DFT results

free-standing (011) slab of monoclinic (P21/c) ZrO2 with 8 cation layers, H2O coverage of 1 per 38 Å² on each side by LDA on r2SCAN+rVV10 geometries (remark: the same calculation in r2SCAN+rVV10 missed its lab check) → surface energy σ (mean of both faces, relative to the crystal and free H2O at 0 K) 0.73 J/m2, ΔE per adsorbed H2O with respect to the clean film (negative when adsorption is favored) -2.279 eV
slab model of the orthorhombic Pbcn Hf0.5Zr0.5O2 (110) surface (free-standing, 6 cation layers), clean slab, Hf and Zr on alternating planes, indexed to a 5.0 × 5.7 × 5.2 Å bulk cell by r2SCAN+rVV10 (remark: not checked against measurements) → surface energy σ (mean of both faces) 1.75 J/m2, relative energy with the bulk monoclinic (P21/c) phase set to zero 489.6 meV per cation, energy of the parent bulk crystal relative to the bulk monoclinic (P21/c) phase 131.8 meV per cation, absolute vacuum-level difference between the two surfaces 0.01 eV
a free-standing (110) film of 10 cation layers cut from rock salt (Fm-3m) MgO, at -2% biaxial strain, bare by r2SCAN+rVV10 (remark: not checked against measurements) → surface energy σ (mean of both faces, relative to the equally strained crystal) 2.76 J/m2, energy relative to the bulk rock salt (Fm-3m) phase without strain 430 meV per cation, energy of the equally strained crystal that it was cut from relative to the bulk rock salt (Fm-3m) phase without strain 19.9 meV per cation, absolute vacuum-level difference between the two surfaces 0.00 eV
slab model of the orthorhombic Pbcn HfO2 (100) surface (free-standing, 6 cation layers), O exchanged for NH on both surfaces at 1 per 30 Å² each, indexed to lattice parameters 4.9, 5.7 and 5.2 Å by HSE06 on r2SCAN+rVV10 geometries (remark: not checked against measurements) → surface energy σ (mean of both faces, relative to the crystal and free NH3 and H2O at 0 K) 2.64 J/m2, energy measured from bulk monoclinic (P21/c) and reservoirs of free NH3 and H2O at 0 K 880.5 meV per cation, energy of the parent bulk crystal relative to the bulk monoclinic (P21/c) phase 65.5 meV per cation, ΔE per O → NH substitution vs. the bare slab (NH3 in, H2O out, negative if favorable) 1.292 eV
NiAl in Pm-3m, (210) surface, unreconstructed, vicinal to (110), lowest-energy edge termination in PBEsol at midway chemical potentials, whose least coordinated atom is Al with 8 neighbours, with 0.5 more Al atoms per period than the crystal and its terraces would have by LDA on rescaled PBEsol geometries (remark: not checked against measurements) → surface energy σ (chemical potentials midway between the pure elements' limits) 2.07 J/m2
(100)-cut slab of alpha-PbO2-type TiO2 (Pbcn) with 4 cationic layers and vacuum on both sides, indices in the a, b, c = 4.5, 5.5, 4.9 Å setting, adsorbate-free by r2SCAN+rVV10 (remark: not checked against measurements) → surface energy σ (mean of both faces) 1.71 J/m2, absolute vacuum-level difference between the two surfaces 0.00 eV
unsupported (11-20) nanosheet of 10 cation layers taken from the wurtzite polymorph of AlN (P6_3mc), H2O coverage of 3 per 27 Å² on each side by r2SCAN on r2SCAN+rVV10 geometries (remark: the same calculation in r2SCAN+rVV10 missed its lab check) → surface energy σ (mean of both faces, relative to the crystal and free H2O at 0 K) -2.45 J/m2, ΔE per adsorbed H2O with respect to the clean film (negative when adsorption is favored) -2.773 eV
unsupported ultrathin film of rutile-phase GeO2 (P42/mnm) consisting of 9 cation planes parallel to (001), clean surface by r2SCAN on r2SCAN+rVV10 geometries (remark: not checked against measurements) → surface energy σ (mean of both faces) 2.32 J/m2, relative energy E_rel (bulk P42/mnm rutile = 0) 624.7 meV per cation, absolute vacuum-level difference between the two surfaces 0.00 eV